Simulation summary

## Lu3InGe4O14 in R-3m
DD-r2SCANH with spin-orbit coupling results
excess of the smallest direct bandgap over the fundamental bandgap at the DD-r2SCANH level: 0.13 eV

## Sr2GaNbO6 in R-3m
DD-r2SCANH with spin-orbit coupling results
excess of the smallest direct bandgap over the fundamental bandgap at the DD-r2SCANH level: 0.00 eV

## CsAgF6 in R-3
DD-r2SCANH with spin-orbit coupling results
excess of the smallest direct bandgap over the fundamental bandgap at the DD-r2SCANH level: 0.04 eV

## BaMgS2 in Cmc2_1
DD-r2SCANH with spin-orbit coupling results
excess of the smallest direct bandgap over the fundamental bandgap at the DD-r2SCANH level: 0.13 eV

## KMoO3F in P2_1/m
DD-r2SCANH with spin-orbit coupling results
excess of the smallest direct bandgap over the fundamental bandgap at the DD-r2SCANH level: 0.05 eV

## beta-GaO(OH)
DD-r2SCANH with spin-orbit coupling results
excess of the smallest direct bandgap over the fundamental bandgap at the DD-r2SCANH level: 0.00 eV

## LuCuS2 in Pnma
DD-r2SCANH with spin-orbit coupling results
excess of the smallest direct bandgap over the fundamental bandgap at the DD-r2SCANH level: 0.08 eV

## Rb2KPtH3 in P4/mmm
DD-r2SCANH with spin-orbit coupling results
excess of the smallest direct bandgap over the fundamental bandgap at the DD-r2SCANH level: 0.04 eV

## CdHf(CN2)3 in P-6c2
DD-r2SCANH with spin-orbit coupling results
excess of the smallest direct bandgap over the fundamental bandgap at the DD-r2SCANH level: 0.10 eV

## ThTiBr4Cl4 in I-4
DD-r2SCANH with spin-orbit coupling results
excess of the smallest direct bandgap over the fundamental bandgap at the DD-r2SCANH level: 0.03 eV

## RbIBr2 in Pnma
DD-r2SCANH with spin-orbit coupling results
excess of the smallest direct bandgap over the fundamental bandgap at the DD-r2SCANH level: 0.02 eV

## CsAl3O5 in C2/c
DD-r2SCANH with spin-orbit coupling results
excess of the smallest direct bandgap over the fundamental bandgap at the DD-r2SCANH level: 0.00 eV

## KI2O5F in Cm
DD-r2SCANH with spin-orbit coupling results
excess of the smallest direct bandgap over the fundamental bandgap at the DD-r2SCANH level: 0.03 eV

## Cd2PI in P-42c
DD-r2SCANH with spin-orbit coupling results
excess of the smallest direct bandgap over the fundamental bandgap at the DD-r2SCANH level: 0.00 eV

## RbLiCdO2 in C2/m
DD-r2SCANH with spin-orbit coupling results
excess of the smallest direct bandgap over the fundamental bandgap at the DD-r2SCANH level: 0.04 eV